Mo self-diffusion along the Σ11 (332)[1-10] symmetric tilt grain boundary in bcc Mo was studied in DFT (PBEsol) (remark: the same calculation in r2SCAN missed its lab check), where its formation energy of a Mo vacancy, E_f^vac equals 1.87 eV and its Mo self-interstitial formation energy equals 2.29 eV.